Calculated properties

Task: estimate the r2SCAN+rVV10 result for the reaction HfCl4 → HfCl3* + Cl* at a full inhibitor layer of butanethiol (bound by BuSH → C4H9S* + ½ H2; 5.7 per nm²), less one molecule per cell, on clean Ir(111) (1.59 nm² supercell).
Answer: Bader charge of the reacting Hf atom at the transition state 2.24 e and Bader charge of the reacting Cl atom at the transition state -0.45 e

Task: estimate the rev-vdW-DF2//r2SCAN+rVV10 result for MoCl5 adsorbed on a full inhibitor layer of benzenethiol (bound by PhSH → C6H5S* + ½ H2; 2.0 per nm²), less one molecule per cell, on clean Mo(110) (1.54 nm² supercell) (remark: not checked against measurements; its electronic state is in doubt).
Answer: molecular adsorption energy (negative if bound) -6.48 eV

Q: What does transition-state theory on r2SCAN+rVV10 give for bis(ethylcyclopentadienyl)ruthenium adsorbed on a full inhibitor layer of phenylphosphonic acid (bound by PhPO3H2 → PC6H6O3* + ½ H2; 1.9 per nm²) on clean Ru(0001) (1.57 nm² supercell) (remark: not checked against measurements; with estimated vibrations)?
A: The Arrhenius activation energy of molecular desorption (250 °C) is 1.13 eV, the log10 of the prefactor of molecular desorption in s⁻¹ (250 °C) is 18.2, the log10 of the rate constant of molecular desorption in s⁻¹ (150 °C) is 4.7, the log10 of the rate constant of molecular desorption in s⁻¹ (250 °C) is 7.3 and the log10 of the rate constant of molecular desorption in s⁻¹ (350 °C) is 9.1.

Task: estimate the r2SCAN+rVV10 result for the reaction ZrCp(NMe2)3 → C11H22N3Zr* + H* (by C-H scission, with the H going to the surface's N; ZrCp(NMe2)3 = (cyclopentadienyl)tris(dimethylamido)zirconium) on clean TiN(100) (1.16 nm² supercell) (remark: not checked against measurements).
Answer: reaction energy (from the separated reactants to the adsorbed products, with the surface annealed) -1.41 eV

Task: estimate the transition-state theory on optB88-vdW//r2SCAN+rVV10 result for the reaction [C6H6N]* + Si(NCO)4 → NCO* + [C6H6N]Si(NCO)3 at a full inhibitor layer of aniline (bound by aniline → C6H6N* + ½ H2; 5.4 per nm²), less one molecule per cell, on bare Cu(111) (1.48 nm² cell, gas at 10 Pa) (remark: not checked against measurements; a higher saddle may lie on the way; a lower path may exist; an inhibitor lifts off the surface, over an unknown barrier; an unconfirmed saddle; its electronic state is in doubt; the true top may be higher; with estimated vibrations).
Answer: Arrhenius activation energy of the reaction from the adsorbed state (250 °C) 1.06 eV, log10 of the rate constant of the reaction from the adsorbed state in s⁻¹ (250 °C) 1.6, log10 of the reverse rate constant in s⁻¹ (250 °C) -0.3 and log10 of the reaction probability per collision (250 °C) -11.4

Q: What does transition-state theory on rev-vdW-DF2//r2SCAN+rVV10 give for the reaction O-H* + HfCpCl3 → O-Hf(C5H5)Cl2* + HCl (HfCpCl3 = trichloro(cyclopentadienyl)hafnium) at a full inhibitor layer of aniline (bound by aniline + OH* → C6H6N* + H2O; 4.2 per nm²), less one molecule per cell, on amorphous HfO2 with 6.7 OH per nm² (1.19 nm² cell, gas at 10 Pa) (remark: not checked against measurements; from a constrained structure, not a true saddle; one patch of a glass that a learned potential made; other bonds change too; the true top may be higher; with estimated vibrations)?
A: The log10 of the net rate per site in s⁻¹, ignoring competing reactions (150 °C) is -8.8, the log10 of the net rate per site in s⁻¹, ignoring competing reactions (250 °C) is -7.7 and the log10 of the net rate per site in s⁻¹, ignoring competing reactions (350 °C) is -6.9.

Q: What does rev-vdW-DF2//r2SCAN+rVV10 give for bis(ethylcyclopentadienyl)ruthenium adsorbed on a full inhibitor layer of (dimethylamino)trimethylsilane (bound by SiMe3(NMe2) → SiC4H12N* + CH3*; 1.1 per nm²) on W-terminated WC(0001), bare (0.88 nm² supercell) (remark: not checked against measurements; crowded by its periodic images)?
A: The molecular adsorption energy (negative if bound) is -0.86 eV.

Task: estimate the transition-state theory on rev-vdW-DF2//r2SCAN+rVV10 result for the reaction C6H6N* + H2 → aniline + H* at a full inhibitor layer of aniline (bound by aniline + OH* → C6H6N* + H2O; 2.7 per nm²) on a-MoO3 with 4.1 OH/nm² (Mo native oxide model) (1.46 nm² periodic slab, gas held at 10 Pa) (remark: r2SCAN+rVV10 missed its lab check on layers' densities and losses; a structure isn't fully relaxed; one patch of a glass that a learned potential made).
Answer: Arrhenius activation energy of desorption of the gaseous product (250 °C) 0.60 eV and log10 of the rate constant of desorption of the gaseous product in s⁻¹ (250 °C) 12.6

Task: estimate the transition-state theory on r2SCAN+rVV10 result for bis(ethylcyclopentadienyl)ruthenium adsorbed on a full inhibitor layer of butylphosphonic acid (bound by BuPO3H2 → PC4H10O3* + H*; 2.8 per nm²) on wurtzite CoO(0001) with 5.7 bridging OH per nm² (a model of native cobalt oxide) (1.40 nm² supercell) (remark: not checked against measurements; with estimated vibrations).
Answer: Arrhenius activation energy of molecular desorption (250 °C) 0.87 eV, log10 of the prefactor of molecular desorption in s⁻¹ (250 °C) 18.2, log10 of the rate constant of molecular desorption in s⁻¹ (150 °C) 7.8, log10 of the rate constant of molecular desorption in s⁻¹ (250 °C) 9.8 and log10 of the rate constant of molecular desorption in s⁻¹ (350 °C) 11.2

Q: What does transition-state theory on optB88-vdW//r2SCAN+rVV10 give for the reaction O-H* + SiHCl3 → O-SiHCl2* + HCl on amorphous SiO2 with 4.1 OH per nm² (1.45 nm² cell, gas at 10 Pa) (remark: r2SCAN+rVV10 missed its lab check on sticking probabilities; a lower path may exist; one patch of a glass that a learned potential made; the adsorbed and transition states count from slightly different forms of the surface; the reference surface relaxed to a lower form; the slab has a lower form)?
A: The Arrhenius activation energy of the reaction from the adsorbed state (250 °C) is 0.96 eV and the log10 of the rate constant of the reaction from the adsorbed state in s⁻¹ (250 °C) is 1.8.

Q: What does optB88-vdW//r2SCAN+rVV10 give for Mo(CO)6 adsorbed on rutile SnO2(110) bearing 4.7 on-top (terminal) OH and 4.7 bridging OH per square nanometre (1.29 nm² supercell) (remark: not checked against measurements; sensitive to the slab's thickness)?
A: The molecular adsorption energy (negative if bound) is -0.51 eV.

Task: estimate the r2SCAN+rVV10 result for TiCl4 adsorbed on a full inhibitor layer of (dimethylamino)trimethylsilane (bound by SiMe3(NMe2) + H* → SiC3H9* + C2H7N; 3.4 per nm²) on amorphous TiO2 with 4.1 OH per nm² (1.46 nm² cell) (remark: not checked against measurements; one patch of a glass that a learned potential made).
Answer: molecular adsorption energy (negative if bound) -1.14 eV

Task: estimate the r2SCAN+rVV10 result for the reaction Ru(tmm)(CO)3 → C7H5O3Ru* + H* (by C-H scission, on the surface's metal atoms; Ru(tmm)(CO)3 = tricarbonyl(trimethylenemethane)ruthenium) on β-Mo2N-type W2N(001), tetragonal, bare (1.46 nm² supercell) (remark: this method missed its lab check on barriers; the slab has a lower form).
Answer: transition-state energy (relative to the separated reactants) -4.68 eV

Q: What does transition-state theory on ωB97M-V//r2SCAN+rVV10 give for the reaction C6H12BO3* + H* → C6H13BO3 at a full inhibitor layer of pinacolborane (bound by HBpin + H* → BC6H12O2* + H2; 2.7 per nm²) on amorphous Al2O3 surface with an OH density of 7.2 nm⁻² (1.11 nm² supercell) (remark: r2SCAN+rVV10 missed its lab check on layers' densities and losses; one patch of a glass that a learned potential made; the slab has a lower form)?
A: The Arrhenius activation energy of the forward reaction (250 °C) is 0.66 eV, the log10 of the rate constant of the forward reaction in s⁻¹ (250 °C) is 6.7, the log10 of the reverse rate constant in s⁻¹ (250 °C) is 11.2, the Arrhenius activation energy of desorption of the gaseous product (250 °C) is 0.95 eV and the log10 of the rate constant of desorption of the gaseous product in s⁻¹ (250 °C) is 8.9.

Q: What does rev-vdW-DF2//r2SCAN+rVV10 give for the reaction N-H* + HfCp(NMe2)3 → N-Hf(C5H5)(NMe2)2* + HNMe2 (HfCp(NMe2)3 = (cyclopentadienyl)tris(dimethylamido)hafnium) on amorphous Si3N4 with surface densities of 4.3 NH2 and 4.3 NH per nm² (1.16 nm² supercell) (remark: not checked against measurements; its edge-sharing tetrahedra may be unusually reactive; one patch of a glass that a learned potential made; the slab has a lower form)?
A: The reaction energy (from the separated reactants to the adsorbed products) is -0.76 eV, the reaction energy (from the separated reactants to the separated products) is -0.72 eV and the desorption energy of the gaseous product is 0.04 eV.

Task: estimate the optB88-vdW//r2SCAN+rVV10 result for the reaction [C4H9S]* + Hf(OiPr)4 → OiPr* + [C4H9S]Hf(OiPr)3 (Hf(OiPr)4 = tetraisopropoxohafnium) at a full inhibitor layer of butanethiol (bound by BuSH → C4H9S* + ½ H2; 6.1 per nm²), less one molecule per cell, on clean W(110) (1.48 nm² supercell) (remark: not checked against measurements; from a constrained structure, not a true saddle; the reference layer relaxed to a lower form).
Answer: transition-state energy (relative to the separated reactants) 5.59 eV and activation barrier (from the adsorbed state) 6.64 eV